{"formula": "single oxygen solute atom on a substitutional site 4.4 Å below the (10-11) surface of ruthenium", "case": "O shifts off the site during geometry optimization", "xc": "RPBE on rescaled rev-vdW-DF2 geometries", "remark": "the same calculation in rev-vdW-DF2 missed its lab check on pure metals", "O-for-Ru substitutional energy with μ(O) = E(H2O, gas) − E(H2, gas) and μ(Ru) = E(solid Ru) per atom [eV]": 4.07}
{"formula": "amorphous SiO2 functionalized with Si-CH3 at 4.1 groups per nm²", "case": "etch step (*O)3Si(CH3) + HCl(g) → (*O)2SiCl(CH3) + *OH (HCl breaking the Si-O back bond), Si site with initial Si-O bond lengths of 1.61, 1.64 and 1.66 Å and Si-C of 1.84 Å, cleavage of the 1.66 Å bond, 1.45 nm² surface cell", "xc": "r2SCAN+rVV10", "remark": "this method missed its lab check on barriers; may include the release of crowding strain; one patch of a glass that a learned potential made; one site of one small amorphous model", "activation barrier relative to the adsorbed reactants [eV]": 1.40, "energy of the transition state with respect to the infinitely separated reactants [eV]": 1.03, "reverse activation energy [eV]": 2.06}
{"formula": "Pt(111)/w-AlN(0001)/Pt(111) capacitor in short circuit", "case": "ferroelectric: 12 cation layers, single domain, electrodes: FCC Pt strained to the ferroelectric, interfaces: abrupt", "xc": "HSE06 band edges on the r2SCAN+rVV10 line-up", "remark": "this method missed its lab check; an electrode reconstructed", "Φn (P pointing away from the interface) [eV]": 3.57, "electron Schottky barrier height with polarization pointing toward the interface [eV]": 3.51, "Schottky barrier for holes ΦBp (P away from the contact) [eV]": 2.09, "depth of the valence-band maximum below the electrode Fermi level (P toward the interface) [eV]": 2.16}
{"formula": "amorphous InGaZnO4 (cooled at 270 K/ps)", "case": "O atom (neighbours Zn at 1.96 Å (which has 4 O), Zn at 1.97 Å (3 O), Ga at 2.11 Å (5 O), In at 2.19 Å (6 O); 3.38 Å from the defect) at an O vacancy holding one H (charge -1; as H on metal; the missing O was bonded to 1 In, 1 Ga and 2 Zn; nearest metals Ga at 1.9 Å, Zn at 2.1 Å, In at 2.3 Å, Ga at 2.4 Å and Zn at 2.5 Å)", "xc": "r2SCAN", "remark": "not checked against measurements; a learned potential made the glass; metals trap two of the electrons, and in HSE06 such forms are almost never as stable as charge +1; without the cell's charged background, about 0.2 eV higher per unit of positive charge; with the core hole its sign may differ", "ΔEB(O 1s, initial state) with respect to the pristine-film O average [eV]": 0.24, "O 1s BE shift (initial state only, same atom, defective minus pristine) [eV]": 0.51}
{"formula": "atomic O adsorbed on diamond(111), with one H on each top C atom", "case": "1.14/nm² coverage", "xc": "r2SCAN+rVV10", "remark": "the gap nearly closes, so it's sensitive to the cell and method; at best metastable, as a reacted form is lower in r2SCAN+rVV10", "net Bader charge of the adsorbate [e]": -0.35, "adsorption-induced vacuum level shift [eV]": 1.15, "adsorbate magnetic moment, Hirshfeld spin analysis, magnitude [μB]": 1.57}
{"formula": "electron-attachment-induced fragmentation of vapor-phase ScCl2Br into ScClBr⁻ and neutral Cl", "xc": "ωB97M-V//ωB97X-D3(BJ)", "remark": "not checked against measurements", "thermochemical threshold at 0 K [eV]": 3.45}
{"formula": "bare TiN(100)", "case": "WCl5 adsorbed on a full inhibitor layer of acetic acid (bound by AcOH → C2H3O2* + ½ H2; 5.6 per nm²), 1.78 nm² cell, gas at 10 Pa", "xc": "transition-state theory on optB88-vdW//r2SCAN+rVV10", "remark": "not checked against measurements; each molecule is taken to wait as the bound ion; the adsorbed precursor is ionized, so this holds only at about one per cell; with estimated vibrations", "log10(equilibrium coverage) of the molecularly adsorbed species at 400 °C, as a fraction of sites and with reactions neglected": -4.0}
{"formula": "gas-phase dissociative electron attachment e⁻ + Rh(thd)(CO) → Rh(thd)⁻ + CO", "case": "thd: 2,2,6,6-tetramethyl-3,5-heptanedionato", "xc": "B2GP-PLYP-D3(BJ)//ωB97X-D3(BJ)", "remark": "not checked against measurements; a ground state's spin is unsure", "thermochemical threshold at 0 K [eV]": 1.97}